DFT-r2SCAN gives an O vacancy with added H near the interface of orthorhombic Hf0.5Zr0.5O2(100) on amorphous SiO2 (0.7 Å into the orthorhombic Hf0.5Zr0.5O2 from interface 1) (remark: one site in one model; the defect moves or rebonds away from this site; the passivant doesn't stay bonded at the defect; includes a wider rearrangement of the stack; its depth differs with its charge; not checked against measurements) a binding energy (positive if bound) relative to interstitial H 6.2 Å into the orthorhombic Hf0.5Zr0.5O2 (Fermi level at the VBM of orthorhombic Hf0.5Zr0.5O2) of 0.60 eV and a binding energy (positive if bound) relative to interstitial H 6.2 Å into the orthorhombic Hf0.5Zr0.5O2 (Fermi level at mid-gap of orthorhombic Hf0.5Zr0.5O2) of 0.60 eV.